First-principles data

Compound & Space group & Case & Theory & Remark & Result \\
\hline
intermetallic Zr$_{4}$FeNi & I422 & Li-for-Ni substitution, 1 out of 4 & r2SCAN meta-GGA & - & energy of substitution 2.20 eV \\
intermetallic Zr$_{2}$Zn$_{3}$ & Fdd2 & - & HSE06 hybrid DFT & doubtful: it includes the strain energy of another functional's geometry & formation energy -0.23 eV atom⁻¹ \\